According to GIPAW in r²SCAN-L, on the structure from r²SCAN, PbTi2SnO6 (Amm2) (element: O) has a mean δ_iso(¹⁷O) of 499 ppm and a maximum ¹⁷O magnetic shielding span (σ33 − σ11) of 881 ppm.